First-principles data

We ran HISS on an O vacancy near where Al₂O₃ meets the cation-terminated (001) face of In₀.₅Ga₀.₅As (3.3 Å into the amorphous Al2O3 from interface 2, the lower cation-terminated (001) face of In0.5Ga0.5As against Al2O3, at a site bonded to 3 Al, Fermi level at the VBM of In0.5Ga0.5As, against O2 molecules) (remark: one site in one model; a nearby site is lower; a lower state of another sort isn't counted; a lower structure may be missing; not checked against measurements) and found that its defect formation energy E_f for q = +2 is 4.34 eV.
We ran r2SCAN meta-GGA on a complex of nitrogen at a substitutional site and a carbon interstitial defect in Si-I (charge -1, C1 symmetry, local vibrational mode: the 2nd highest of 5) and found that its kinetic energy distribution (KED) fraction for the N atom in the defect is 0.70, its mode KE fraction on one Si (1.75 Å from defect N) is 0.15, its mode KE fraction on one Si (1.78 Å from defect N) is 0.08, its kinetic energy distribution (KED) fraction for the C atom in the defect is 0.05 and its displacement angle θ relative to ⟨111⟩ (defect N) is 23 degrees.
We ran r2SCAN meta-GGA on a substitutional copper impurity at the aluminum site in V₂AlC (space group P6₃/mmc) and found that its local magnetic moment on Cu is 0.0 μ_B, its trace of the relaxation volume tensor is -1.1 Å^3, its shortest Cu-V interatomic distance is 2.73 angstrom and its shortest Cu-Al interatomic distance is 2.80 angstrom.
When gaseous CrO2(OH) (name: hydroxodioxochromium) is calculated with ωB97M-V without VV10//ωB97X-D3(BJ), the total dipole moment is 2.72 D.
We ran PBEsol ΔSCF on HSE06 geometries on a Ga atom (bonded to 4 O at 1.81 to 1.85 Å; 4.5 Å into the β-Ga2O3 from the interface) in a stack of amorphous SiO₂ film on a β-Ga₂O₃(001) substrate (remark: atoms' shifts narrowly missed their lab check; one small model of the interface) and found that its ΔEB(Ga 2p) relative to the average inside β-Ga₂O₃ is -0.22 eV, its initial-state part of the Ga 2p shift (relative to the mean line inside the β-Ga2O3) is -0.24 eV and its final-state (screening) part of the Ga 2p shift (relative to the mean line inside the β-Ga2O3) is 0.02 eV.
We ran DD-PBE0 on one F atom replacing one O atom in a-InGaZnO₄ (site bonds in the undoped host: Ga–O 1.81 Å, Zn–O 2.00 Å, In–O 2.10 Å, EF = E_VBM + Eg, atomic references ½F₂ and ½O₂) (remark: a learned potential made the glass; not checked against measurements; one site in one model) and found that its E^f (q = +1) is -0.45 eV.
We ran HSE06 hybrid DFT on a threefold-coordinated Si with a dangling bond and three Si neighbours near the interface of SiO₂ with Si₀.₇₅Ge₀.₂₅(001) pseudomorphically strained to Si (within Si₀.₇₅Ge₀.₂₅, 0.8 Å from interface no. 2) (remark: one site in one model; this method failed its lab check on Si and SiC) and found that its Et − Ev (0/-1), Si₀.₇₅Ge₀.₂₅ is 0.68 eV.
When the reaction PhPO3H2 → C6H6O3P* + H* (by O-H scission; PhPO3H2 = phenylphosphonic acid) on non-crystalline Al₂O₃ with 7.2 surface OH groups per square nanometer (1.11 nm² slab cell, gas phase at 10 Pa) is calculated with transition-state theory on ωB97M-V//r²SCAN+rVV10 (remark: r2SCAN+rVV10 missed its lab check on sticking probabilities; a lower path may exist; includes a surface proton's move; one patch of a glass that a learned potential made; other bonds change too; the slab has a lower form; with estimated vibrations), the base-10 logarithm of the unimolecular rate constant from the adsorbed state in s⁻¹ at 250 °C is 6.0.
When a Zn atom (bonded to 4 O at 1.91 to 1.99 Å) in In-Zn-O in the amorphous phase (In:Zn at. ratio 1:1) (quenched, defect-free, sample ID 4) is calculated with LAK on r²SCAN geometries (remark: such values missed their lab check; a learned potential made the glass; the sign means little, as η is near 1), the QCC C_Q for Zn-67 is 11.1 MHz.
We ran transition-state theory on rev-vdW-DF2//r²SCAN+rVV10 on the reaction Ru(tmm)(CO)3 → Ru(tmm)(CO)2* + CO* (Ru(tmm)(CO)3 = tricarbonyl(trimethylenemethane)ruthenium) at a full inhibitor layer of pivalic acid (bound by tBuCOOH → C5H9O2* + ½ H2; 3.4 per nm²), less one molecule per cell, on bare copper(111) (1.48 nm² slab cell, gas phase at 10 Pa) (remark: not checked against measurements; an unconfirmed saddle; the inhibitors move aside, over an unknown barrier; the product can fall back, so it assumes a further step that takes 1 s; with estimated vibrations) and found that its log10(r_net / s⁻¹) per site at 150 °C, competing reactions neglected is -6.7, its log10(r_net / s⁻¹) per site at 250 °C, competing reactions neglected is -8.0 and its log10(r_net / s⁻¹) per site at 350 °C, competing reactions neglected is -8.8.
We ran transition-state theory on ωB97M-V//r²SCAN+rVV10 on H2 adsorbed on methylated amorphous SiO2 (a model of SiOCH), with 2.8 Si-CH3 and 1.4 OH per nm², carrying the product of O-H* + Ru(tmm)(CO)3 → O-Ru(CO)3(tmm·H)* (1.45 nm² periodic slab model) (remark: not checked against measurements; one patch of a glass that a learned potential made; the precursor's own reaction is doubtful; the slab may have a lower form) and found that its log10 k_des (k_des in s⁻¹) for desorption of the intact molecule at 150 °C is 12.8, its log10 k_des (k_des in s⁻¹) for desorption of the intact molecule at 250 °C is 12.8, its log10 k_des (k_des in s⁻¹) for desorption of the intact molecule at 350 °C is 12.7 and its log10 k_des (k_des in s⁻¹) for desorption of the intact molecule at 450 °C is 12.7.
When P on F's site in rhombohedral YOF (space group R-3m) (in the growth that favours it most, with chemical potentials relative to the elements of -0.05 eV for P and -4.93 eV for F) is calculated with r²SCAN with HSE06 band edges (remark: an unsure finite-size correction; not checked against measurements), the E_f(q = +6, EF = E_VBM) is -12.44 eV, the E_f(q = +4, EF = E_VBM) is -7.98 eV and the E_f(q = +3, EF = E_VBM) is -4.55 eV.
We ran r2SCAN meta-GGA on a nitrogen interstitial defect in rutile (TiO₂) and found that its minimum N–O interatomic distance in charge state +3 is 1.25 angstrom and its minimum N–Ti interatomic distance in charge state -3 is 1.99 angstrom.
We ran r²SCAN-D4//ωB97X-D3(BJ) on the gas-phase electron-impact dissociative ionization e + WO₂H₂ → W(O)H₂⁺ + O + 2e (remark: not checked against measurements) and found that its thermodynamic threshold energy at 0 K is 16.03 eV.
When the gas-phase dissociative electron attachment e⁻ + GeHEt3 → GeHEt2 + C2H5⁻ is calculated with PBE0-D3(BJ)//ωB97X-D3(BJ) (remark: not checked against measurements), the thermodynamic threshold energy at 0 K is 3.50 eV.
When interstitial O₂ in a-InGaZnO with In:Ga:Zn = 2:1:3 (at a site beside a void where it rests at charge 0 as a triplet O2 molecule, with O bonded to Zn at 2.32 Å, and O bonded to Zn at 2.35 Å) is calculated with HSE06 hybrid DFT (remark: a learned potential made the glass; not checked against measurements, and a related check on crystals missed; one site in one model), the (−2/−1) charge transition level below the CBM is 0.89 eV.
We ran r2SCAN meta-GGA on LiNbO₃ (space group R3c) (LiNbO3-type structure, in hydrostatic tension) (remark: past the first instability in r2SCAN) and found that its shortest Li–O bond length at peak stress among bonds present in the unstrained crystal is 2.12 angstrom, its largest separation of initially neighbouring lithium and oxygen atoms at the highest stress reached is 2.55 angstrom, its shortest Nb–O bond length at peak stress among bonds present in the unstrained crystal is 1.87 angstrom and its largest separation of initially neighbouring niobium and oxygen atoms at the highest stress reached is 2.24 angstrom.
We ran PBE0-D3(BJ)//ωB97X-D3(BJ) on the gas-phase ligand exchange Ru(C2H5)Cp(CO)2 + AlH(CH3)2 → RuHCp(CO)2 + Al(C2H5)(CH3)2 (remark: not checked against measurements) and found that its enthalpy barrier at 298 K with respect to the free reactants on the singlet potential energy surface is 101.4 kJ mol⁻¹.
We ran HSE06 on r²SCAN geometries on a Zn atom (bonded to 4 O; 3.53 Å from the defect) at an O vacancy holding two H (charge +2; as one H on metal and a hydroxyl; the missing O was bonded to 2 In and 1 Ga; nearest metals Ga at 1.7 Å, In at 2.1 Å, Zn at 3.2 Å, In at 3.3 Å and Zn at 3.4 Å) in amorphous In-Ga-Zn-O (In:Ga:Zn = 5:1:6) (remark: such values missed their lab check; a learned potential made the glass) and found that its QCC C_Q for Zn-67 is 19.2 MHz.
When single Pd atom on suspended single-layer GaS with one V_S in the top face (adatom site after deposition from below) is calculated with r²SCAN+rVV10 (remark: this method missed its lab check), the out-of-plane position relative to the sheet centre plane is -3.04 angstrom.
When O₂ on the (10-15) surface of ruthenium precovered with 5.9 C₂H₅ species per nm² (periodic surface cell of 1.35 square nanometres) is calculated with rev-vdW-DF2 (remark: this method missed its lab check on clean surfaces; it may split as it lands; the layer has a lower arrangement that the search missed; the search may have missed a lower arrangement of the layer), the adsorption energy E_ads (negative = bound) is -2.10 eV.
We ran r2SCAN meta-GGA on an In atom (bonded to 5 O; to 6 O without the defect; 2.39 Å from the defect) at an O vacancy (charge 0; the missing O was bonded to 3 In and 1 Zn; nearest metals In at 1.9 Å, In at 2.0 Å, In at 2.4 Å, Zn at 2.7 Å and Ga at 3.6 Å) in amorphous In-Ga-Zn-O (In:Ga:Zn = 4:1:1) (remark: not checked against measurements; a learned potential made the glass; it may ionize in a larger cell; with the core hole its sign may differ) and found that its initial-state In 1s core-level binding energy shift relative to the In average in the defect-free film is 0.31 eV and its initial-state In 1s core-level shift (CLS) from the same atom's binding energy in the pristine structure is 0.27 eV.
When the gas-phase ion-pair formation e⁻ + B(SiH3) → B⁺ + SiH3⁻ + e⁻ is calculated with ωB97M-V//ωB97X-D3(BJ) (remark: not checked against measurements; a structure keeps a stray imaginary mode), the thermodynamic threshold energy at 0 K is 9.38 eV.
When an N atom (in FN; bonded to F, and to Ir of the surface) of reacted NF3 (split into FN (on Ir) and 2 × F (on Ir)) on bare Ir(111) (coverage 0.98 per nm²) is calculated with RPBE ΔSCF on r²SCAN+rVV10 geometries (remark: not checked against measurements; other products may be lower), the N 1s binding energy shift relative to N bonded to 3 F in gas-phase NF₃, with the work function of the adsorbate-free surface added is -10.35 eV.
When Hf₀.₅Zr₀.₅O₂ in the antipolar Pbca structure with a cation-site Ti doping level of 3.12% (stress-free, Zr₁₆Hf₁₅TiO₆₄ SQS supercell, one configuration) is calculated with r²SCAN+rVV10, the volume/cation is 33.10 Å^3.
When a substitutional gallium impurity at the hafnium site in zircon-type HfSiO₄ is calculated with r²SCAN with HSE06 band edges + a polaron self-interaction correction (remark: a charge may not be stable; the host's gap may be too narrow; the carriers probably lie mostly on the host's atoms; this method missed its lab check), the (−1/0) charge transition level above the VBM is 1.23 eV and the (−1/0) charge transition level below the CBM is 6.01 eV.
When the gas-phase reaction CrF4 → CrF3 + F is calculated with a collision-limit estimate on PBE0-D3(BJ) (remark: not checked against measurements), the common logarithm of an upper bound on the high-pressure-limit rate constant in s⁻¹ at 200 °C is -21.8, the common logarithm of an upper bound on the high-pressure-limit rate constant in s⁻¹ at 300 °C is -15.0 and the common logarithm of an upper bound on the high-pressure-limit rate constant in s⁻¹ at 400 °C is -10.1.
We ran RPBE on rescaled r²SCAN geometries on a free-standing 1.71 nm diameter [100] nanowire of NiAl (space group Pm-3m) (56 atoms per repeat, as Al28Ni28) and found that its electronic density of states at the Fermi energy, N(EF) is 0.565 states/(eV atom).
When an O atom (neighbours Ga at 1.91 Å (which has 5 O), Zn at 1.94 Å (4 O), Zn at 2.07 Å (4 O), Zn at 2.22 Å (4 O); 3.93 Å from the defect) at an O vacancy (charge 0; the missing O was bonded to 3 In and 1 Ga; nearest metals Ga at 1.7 Å, In at 2.2 Å, In at 2.5 Å, In at 2.6 Å and Zn at 3.1 Å) in amorphous In-Ga-Zn oxide (In:Ga:Zn = 1:3:2) is calculated with r²SCAN ΔSCF (remark: not checked against measurements; a learned potential made the glass), the O 1s binding energy relative to the average for oxygen in the defect-free film is 0.21 eV.
When a Zn atom (bonded to 4 O at 1.89 to 2.05 Å) (the lower in coupling of 2 such) in amorphous Ga-Zn oxide (Ga:Zn = 1:2) (defect-free, quenched sample 1) is calculated with LAK on r²SCAN geometries (remark: such values missed their lab check; a learned potential made the glass), the QCC C_Q for Zn-67 is 25.7 MHz.
We ran r2SCAN meta-GGA on an O atom (bonded to 1 In and 3 Zn; 3.66 Å from the defect) at an O vacancy holding one H (charge +1; as H on metal; the missing O was bonded to 1 Ga and 2 Zn; nearest metals Zn at 1.9 Å, Ga at 1.9 Å, Zn at 2.3 Å, Zn at 3.5 Å and In at 3.6 Å) in amorphous In-Ga-Zn-O (In:Ga:Zn = 1:1:4) (remark: not checked against measurements; a learned potential made the glass; without the cell's charged background, about 0.2 eV higher per unit of positive charge; with the core hole its sign may differ) and found that its initial-state O 1s core-level binding energy shift relative to the O average in the defect-free film is -0.19 eV and its initial-state O 1s core-level shift (CLS) from the same atom's binding energy in the pristine structure is 0.10 eV.
We ran DD-r²SCAN on Al on Hf's site next to a vacancy of O in HfO2 (space group Pca21) (in its lowest form at each charge) (remark: the supercell may bias an open shell's anisotropy; not checked against measurements) and found that its slope of the defect formation energy versus biaxial strain in the (001) plane (tensile positive) for charge state 0 is 87 meV/% and its formation energy change per unit tensile strain under [100] uniaxial stress, defect charge 0 is 8 meV/%.